InSbTe₃ (space group R3m, #160), 2D sheet, thickness of 2 layers by optB88-vdW (remark: doubtful) → electronic DOS in a window of about ±0.2 eV centered on the Fermi energy 0.129 states/eV per atom
TaNbP₂ (tantalum niobium phosphide) (space group Cm, #8), (010) slab, 8.3 Å slab by DFT-LDA → E_vac − EF 4.91 eV
ScVTe10 (space group Amm2), sheet, 1 layer by PBE+D3(BJ) (remark: doubtful) → E_vac − EF 4.68 eV
Ni-Au-Sn-Bi compound NiAuSn₆Bi₂ (space group C2, #5) by DFT (PBEsol) → electronic DOS in a window of about ±0.4 eV centered on the Fermi energy 0.464 states/eV per atom
YSc₄InN₆ (yttrium scandium indium nitride) (space group C2/m, #12), hafnium incorporated on the scandium sublattice (site 2 of 2), 1 of 12 replaced by r2SCAN meta-GGA → calculated largest Eg near the Fermi energy 1.173 eV, calculated electronic gap between occupied and empty levels 0.000 eV
CdHgSeTe (space group P3m1, #156) by SevenNet-0 (machine-learned potential) → volume 33.7 Å^3/atom
TiTa₃NbC₅ (titanium tantalum niobium carbide) (space group Imm2, #44) by PET-OMat-S (machine-learned potential) → volume 11.1 Å^3/atom
In3Al2As4Sb (space group Cm) by PET-OMat-S (machine-learned potential) → formation energy per atom -0.27 eV atom⁻¹
chalcopyrite MgSiP2 (space group I-42d), (110) surface, 4.1 Å film by HSE06@PBE → valence band maximum below the vacuum level 6.03 eV
Pt (space group Fm-3m) by r2SCAN meta-GGA → modulus of rigidity (Hill average) 52.51 GPa, VRH Young's modulus 148.1 GPa, second-order elastic constant C11 335.6 GPa, second-order elastic constant C12 244.4 GPa, second-order elastic constant C44 57.66 GPa, Voigt-Reuss-Hill Poisson ratio ν_VRH 0.410; vs measured: shear modulus = 61 GPa (polycrystal, 291 K, pure, cast), Young's modulus = 171 GPa (298 K, commercially pure), C11 = 347 GPa (cubic, single crystal, 298 K), C12 = 254 GPa (fcc), C44 = 76.5 GPa (single crystal, 300 K), Poisson's ratio = 0.39
YNiSi₃ (yttrium nickel silicide) (space group Cmmm, #65), (100) slab, 3.9 Å slab by DFT (PBE) (remark: doubtful: it includes the strain energy of another functional's geometry) → specific surface energy 1.49 J/m2
TiCoSi (titanium cobalt silicide) (space group Pnma, #62) by DFT-LDA → electronic DOS in a window of about ±0.4 eV centered on the Fermi energy 0.796 states/eV per atom